Computed values

Q: What does PET-OMat-S (machine-learned potential) give for AuPd2Al4 (Cmmm)?
A: The volume per atom is 16.3 Å³/atom.

Q: What does HISS+SOC give for NaLiSn2F6 (R3) (remark: doubtful)?
A: The volume per atom is 16.1 Å³/atom.

Task: estimate the PET-OMat-S (machine-learned potential) result for NbTi2C2N (Amm2).
Answer: volume per atom 10.8 Å³/atom

Q: What does DFT-r2SCAN give for KClF6 (R-3)?
A: The volume per atom is 14.1 Å³/atom.